{"formula": "YCu3O4", "sg": "Pm-3n", "xc": "r2SCAN meta-GGA", "modulus of rigidity (G) [GPa]": 52, "Young's modulus E [GPa]": 143}
{"formula": "monoclinic sodium strontium orthoborate", "sg": "P21/c", "case": "(130) surface", "xc": "r2SCAN meta-GGA", "surface energy σ [J/m2]": 0.8}
{"formula": "rhombohedral AsCsNi2O7Si", "sg": "R-3", "xc": "HSE06 hybrid DFT", "theoretical energy band gap [eV]": 4.6}
{"formula": "tetragonal Bi2IrO6 (bismuth iridium oxide)", "sg": "P42/mnm", "xc": "r2SCAN meta-GGA", "theoretical energy band gap [eV]": 0.0}
{"formula": "orthorhombic CuHf4S8 (copper hafnium sulfide)", "sg": "Pmma", "xc": "r2SCAN meta-GGA", "magnetic moment [μ_B/atom]": 0.0}
{"formula": "monoclinic Sr4Sn2RuO10 (strontium tin ruthenium oxide)", "sg": "P21/c", "xc": "r2SCAN meta-GGA", "bulk modulus K [GPa]": 149}
{"formula": "hexagonal In2GaAlO6 (indium gallium aluminum oxide)", "sg": "P-6m2", "xc": "r2SCAN meta-GGA", "modulus of rigidity (G) [GPa]": 90, "Young's modulus E [GPa]": 235}
{"formula": "ZrCuSiAs-type AsLaOZn", "case": "(102) surface", "xc": "r2SCAN meta-GGA", "r2SCAN molecular adsorption energy of CH4 [eV]": -0.16}